Calculated properties

Crystal; Symmetry; Case; Theory; Remark; Result
D022 niobium trialuminide; -; applied [100]–[001] shear of +0.75%; r2SCAN; -; "density of states within about 0.2 eV of the Fermi level 0.147 states/eV per atom; energy relative to the unstrained cell 0.319 meV/atom; shear stress 0.866 GPa"
Co3Pt2Fe3; R-3m; -; HSE06; -; "density of states within about 0.2 eV of the Fermi level 0.358 states/eV per atom; spin polarisation near the Fermi level -38.45 %; largest spin moment on one atom 3.453 μB"
WRu2Zn; P4/mmm; on the lattice of WCo2Zn; r2SCAN; -; "density of states within about 0.2 eV of the Fermi level 0.841 states/eV per atom; mean Fermi velocity 5.452 10⁵ m/s"
ordered Ge0.9Sn0.1; I-4; +1.6% (001) biaxial strain; GFN1-xTB (tight binding); -; "density of states within about 0.2 eV of the Fermi level 0.022 states/eV per atom; energy relative to the unstrained cell 3.963 meV/atom; mean in-plane stress, positive in tension 1.556 GPa"
MoHf2Se3Te3; P3m1; at the lattice parameters of MoW2Se3Te3; r2SCAN+rVV10; -; density of states within about 0.2 eV of the Fermi level 0.292 states/eV per atom
indium metal (In); R-3m; -; r2SCAN+SOC; -; "density of states within about 0.2 eV of the Fermi level 0.459 states/eV per atom; mean Fermi velocity 12.44 10⁵ m/s"
Sc2Zr3Co2; C2/m; at a pressure of 3 GPa; r2SCAN; -; density of states within about 0.2 eV of the Fermi level 1.052 states/eV per atom
dihafnium selenide (Hf2Se); P63/mmc; -; HSEsol; -; density of states within about 0.2 eV of the Fermi level 0.315 states/eV per atom
RhCo2Ir2Al5; P4/mmm; at the lattice parameters of RhCo2Ni2Al5; LAK; -; "density of states within about 0.2 eV of the Fermi level 0.166 states/eV per atom; spin polarisation near the Fermi level 40.08 %; largest spin moment on one atom 0.623 μB"
cubic BaFeO3; Pm-3m; -; SCAN; -; "density of states within about 0.2 eV of the Fermi level 0.135 states/eV per atom; spin polarisation near the Fermi level 63.88 %; largest spin moment on one atom 3.449 μB"
MoMn2Ga; Fm-3m; -; HSE06; doubtful; "density of states within about 0.2 eV of the Fermi level 0.368 states/eV per atom; spin polarisation near the Fermi level -30.94 %; largest spin moment on one atom 3.855 μB"
Pd5Ag; C2/m; -; optB86b-vdW; -; density of states within about 0.2 eV of the Fermi level 1.726 states/eV per atom
platinum ditelluride (PtTe2); P-3m1; -1% (0001) biaxial strain; r2SCAN; -; "density of states within about 0.2 eV of the Fermi level 0.367 states/eV per atom; mean Fermi velocity 4.927 10⁵ m/s; energy relative to the unstrained cell 2.370 meV/atom; mean in-plane stress, positive in tension -1.454 GPa"
CdSc2CSn; P4/mmm; -; HSE12s; -; density of states within about 0.2 eV of the Fermi level 0.166 states/eV per atom
NpCuPO; P4/nmm; under uniaxial strain of +2.4% in the [001] direction, other dimensions fixed; PBEsol+SOC; -; "density of states within about 0.2 eV of the Fermi level 1.285 states/eV per atom; largest spin moment on one atom 2.818 μB; largest orbital moment on one atom, in size 2.393 μB"
δ-AuSn; P63/mmc; +0.75% uniaxial strain along [0001]; TASK; -; "density of states within about 0.2 eV of the Fermi level 0.294 states/eV per atom; mean Fermi velocity 13.05 10⁵ m/s"
HfTiZr4Sn4; P4/m; -; PBEsol; -; "density of states within about 0.2 eV of the Fermi level 0.928 states/eV per atom; shear modulus (Hill average) 66.95 GPa; Young's modulus (Hill average) 168.6 GPa; elastic constant C11 198.0 GPa; elastic constant C12 82.20 GPa; elastic constant C13 82.83 GPa"
TiPd2Ag4; C2/m; at a pressure of 10 GPa; WC; -; density of states within about 0.2 eV of the Fermi level 0.463 states/eV per atom
CoNi2Ga; P4/mmm; -; v2-sregTM; -; "density of states within about 0.2 eV of the Fermi level 0.682 states/eV per atom; mean Fermi velocity 2.500 10⁵ m/s; spin polarisation near the Fermi level -67.73 %; largest spin moment on one atom 1.570 μB"
TiTaFeCo; F-43m; -3% (001) biaxial strain; r2SCAN+SOC; -; "density of states within about 0.2 eV of the Fermi level 0.622 states/eV per atom; largest spin moment on one atom 1.306 μB; largest orbital moment on one atom, in size 0.055 μB"
WPt5; P4/mmm; -; LDA; -; density of states within about 0.2 eV of the Fermi level 1.222 states/eV per atom
Ti3Ag2; I4/mmm; -; WC; -; density of states within about 0.2 eV of the Fermi level 1.083 states/eV per atom
TiMoCo6; P-6m2; at a pressure of 16 GPa; PBEsol; -; density of states within about 0.2 eV of the Fermi level 0.854 states/eV per atom
rock-salt CdTe; Fm-3m; -0.75% biaxial strain in the (111) plane; LAK; -; "density of states within about 0.2 eV of the Fermi level 0.427 states/eV per atom; mean Fermi velocity 4.489 10⁵ m/s; energy relative to the unstrained cell 0.797 meV/atom; mean in-plane stress, positive in tension -0.557 GPa"
nickel(IV) oxide (NiO2); I41/amd; -; LDA; -; density of states within about 0.2 eV of the Fermi level 0.756 states/eV per atom
MgLuNi2P2; P-3m1; at the lattice parameters of MgLaNi2P2; PBEsol+U; -; density of states within about 0.2 eV of the Fermi level 0.590 states/eV per atom
CoPtPd2Si5; P3m1; +3% uniaxial strain along [0001], other dimensions held; r2SCAN; -; "density of states within about 0.2 eV of the Fermi level 0.348 states/eV per atom; energy relative to the unstrained cell 8.271 meV/atom; uniaxial stress, positive in tension 5.573 GPa"
Mn5Fe4Pd; P4/mmm; -; LDA; -; "density of states within about 0.2 eV of the Fermi level 1.328 states/eV per atom; spin polarisation near the Fermi level 37.79 %; largest spin moment on one atom 2.672 μB"
CoPd2Zn; P4mm; -; MVS; -; "density of states within about 0.2 eV of the Fermi level 0.631 states/eV per atom; mean Fermi velocity 3.601 10⁵ m/s; spin polarisation near the Fermi level -48.88 %; largest spin moment on one atom 1.939 μB"
AuSbTe2; Cmmm; -; LDA; -; density of states within about 0.2 eV of the Fermi level 0.478 states/eV per atom
Ta5Mn4Ir; P4/mmm; ε_[110] = +1.2%, uniaxial; PBEsol; -; "density of states within about 0.2 eV of the Fermi level 0.658 states/eV per atom; energy relative to the unstrained cell 1.500 meV/atom; uniaxial stress, positive in tension 2.687 GPa"
BaMg2Ag4; I4/mmm; -; PBEsol+D3; -; density of states within about 0.2 eV of the Fermi level 0.319 states/eV per atom